At the DD-r2SCAN level, the Ti interstitial (Tiᵢ) in monoclinic HfO₂ (net spin 1 μB at charge +1 and 0 μB at charge 0) (remark: the spin is unsure; the host also self-traps holes; such values missed their lab check) shows a spectral width of the emission at T = 0 K (h⁺ capture, initial q = 0) of 0.47 eV.

According to DD-r2SCAN, a N–vacancy defect pair (N_Si–V_Si) in diamond cubic Si (Fd3̄m, #227) (net spin 1 μB at charge 0 and 0 μB at charge -1) (remark: the spin is unsure; a lower electronic state was found; such values missed their lab check) has a spectral width of the emission at T = 0 K (h⁺ capture, initial q = -1) of 0.09 eV.

According to HSE06 hybrid DFT, a Cu atom occupying a Si lattice site (Cu_Si) in 4H-SiC (on the hexagonal site of Si, net spin 3 μB at charge 0 and 2 μB at charge -1) (remark: such values missed their lab check) has a luminescence band width at 0 K for capture of an electron by the defect with charge 0 of 0.33 eV and a spectral width of the emission at T = 0 K (h⁺ capture, initial q = -1) of 0.33 eV.

At the r2SCAN meta-GGA level, a Si–vacancy defect pair (Si_N–V_N) in beta-Si₃N₄ (on the N site with 3 Si neighbours at a mean 1.74 Å and the N site with 3 Si neighbours at a mean 1.74 Å, net spin 1 μB at charge -1 and 0 μB at charge -2) (remark: one charge is never the lowest (negative U); such values missed their lab check) shows a luminescence band width at 0 K for capture of an electron by the defect with charge -1 of 0.49 eV and a spectral width of the emission at T = 0 K (h⁺ capture, initial q = -2) of 0.52 eV.